First-principles data

formula; symmetry; system; theory; remark; result
TaPd9Ga2; P4/mmm; neutral Ga-on-Ta antisite, 48-atom cell; DFT-PBEsol; -; density of states within about 0.4 eV of the Fermi level 0.574 states/eV per atom
CaTi2O4-type MgAl₂O₄; -; Ta replacing Al (Ta_Al), sublattice concentration 1/12; HISS; -; "computed widest gap near the Fermi level 4.117 eV; computed gap between filled and empty levels 2.733 eV; net spin moment of the cell 2 μB; largest spin moment on one atom 0.912 μB"
orthorhombic V₂P; Pnma; Nb replacing vanadium (Nb_V) (13-fold site), x_Nb = 6.25%; DFT (LDA); -; density of states within about 0.4 eV of the Fermi level 0.827 states/eV per atom
rhombohedral Y₈SbAs₃Te₄; R-3m; neutral As-site vacancy (V_As), relative to the pure elements, supercell of 32 atoms; r2SCAN+SOC; doubtful: it includes the strain energy of another functional's geometry; formation energy 4.67 eV